Calculated properties

[r2SCAN meta-GGA] TiSi3O8 (P2/m): shortest O–neighbor distance in the first coordination shell = 1.771 Å, longest O–X distance (X = first-shell neighbor) = 1.991 Å
[r²SCAN+D3(BJ)] SO3 (P21/c): shortest O–neighbor distance in the first coordination shell = 1.401 Å, longest O–X distance (X = first-shell neighbor) = 1.629 Å
[HSE06 hybrid DFT] V2OH2F2 (C2/c): shortest O–neighbor distance in the first coordination shell = 1.757 Å, longest O–X distance (X = first-shell neighbor) = 1.757 Å
[r²SCAN+D3(BJ)] PdO2F5 (P1), at 0.5 GPa (remark: doubtful: two programs disagree under rev-vdW-DF2): shortest O–neighbor distance in the first coordination shell = 1.165 Å, longest O–X distance (X = first-shell neighbor) = 1.165 Å
[HSE06+D3] C4O2Se4 (P21/c): shortest O–neighbor distance in the first coordination shell = 1.201 Å, longest O–X distance (X = first-shell neighbor) = 1.201 Å
[r2SCAN meta-GGA] Ta6O (C2/m): shortest O–neighbor distance in the first coordination shell = 2.190 Å, longest O–X distance (X = first-shell neighbor) = 2.337 Å
[r2SCAN meta-GGA] Bi3SbO2S4 (Cm): shortest O–neighbor distance in the first coordination shell = 2.155 Å, longest O–X distance (X = first-shell neighbor) = 2.232 Å
[HSE06+D3] MgGeO3 (P21/m): shortest O–neighbor distance in the first coordination shell = 1.716 Å, longest O–X distance (X = first-shell neighbor) = 1.775 Å
[r2SCAN meta-GGA] W10O29 (P2/m), shear strain of +1.2% between the [001] and [010] directions: shortest O–neighbor distance in the first coordination shell = 1.745 Å
[HSE06+D3] SeO2 (Pmc21), biaxially strained by +0.75% in the (100) plane (remark: doubtful: two programs disagree under rev-vdW-DF2): shortest O–neighbor distance in the first coordination shell = 1.617 Å